orthorhombic TiCr2MoN4 (space group Pmm2)
functional: SevenNet-0 (machine-learned potential)
lowest Γ-point phonon frequency excluding acoustic modes (imaginary reported as negative): -53.18 cm-1

Na4SSe (space group P4/mmm), -1% biaxial strain in the (001) plane
functional: PBEsol
lowest Γ-point phonon frequency excluding acoustic modes (imaginary reported as negative): 115.6 cm-1

orthorhombic CdZn2O3 (space group Imm2), +0.75% (001) biaxial strain
functional: PBEsol
lowest Γ-point phonon frequency excluding acoustic modes (imaginary reported as negative): 77.76 cm-1

Ga2AlN3 (space group P3m1)
functional: PBE
lowest Γ-point phonon frequency excluding acoustic modes (imaginary reported as negative): 122.5 cm-1
average ε∞: 5.486

t-Se
functional: rVV10
lowest Γ-point phonon frequency excluding acoustic modes (imaginary reported as negative): 113.6 cm-1

tetragonal K2PdF4 (space group P4/mmm)
functional: PBEsol
lowest Γ-point phonon frequency excluding acoustic modes (imaginary reported as negative): 101.9 cm-1
average ε∞: 2.320
isotropically averaged refractive index n(λ → ∞): 1.523

monoclinic TiTa5Ru6 (space group P2/m)
functional: MACE-MPA-0 (machine-learned potential)
lowest Γ-point phonon frequency excluding acoustic modes (imaginary reported as negative): -72.50 cm-1

PbSnSbCl (space group R3m)
functional: PBEsol
lowest Γ-point phonon frequency excluding acoustic modes (imaginary reported as negative): 58.24 cm-1

orthorhombic ZrTa3Si8 (space group Amm2)
functional: SevenNet-l3i5 (machine-learned potential)
lowest Γ-point phonon frequency excluding acoustic modes (imaginary reported as negative): 83.08 cm-1

tetragonal IrNiSi4 (space group P4/mmm)
functional: PBEsol
lowest Γ-point phonon frequency excluding acoustic modes (imaginary reported as negative): 130.0 cm-1

PbSb2O6-type CaSb2O6 (space group P-31m)
functional: PBE
lowest Γ-point phonon frequency excluding acoustic modes (imaginary reported as negative): 136.9 cm-1
average ε∞: 3.587
isotropically averaged refractive index n(λ → ∞): 1.894
double refraction (ne − no): -0.202

cubic TiSi3Ge4 (space group P-43m)
functional: PET-OMat-S (machine-learned potential)
lowest Γ-point phonon frequency excluding acoustic modes (imaginary reported as negative): 80.03 cm-1